With DFT-r2SCAN, we obtain for B at infinite dilution in Cu7Ag (space group Fm-3m, no. 225) a ΔH_sol(B on Cu site) of 1.93 eV, a solution energy of B on the Cu site at saturation of 1.93 eV and a misfit volume of substitutional boron on the copper sublattice of -1.4 Å^3.